Within r²SCAN, a-SiOC with 9% C and no H, with a single Mo interstitial (q = +3, EF = Eg/2 above the VBM, average of the lowest-energy sites of all cells) (remark: not checked against measurements; the glass is a bond-switching model) is found to have a solution energy (against bulk Mo) of 7.79 eV and a solution energy (against a free Mo atom) of 2.18 eV.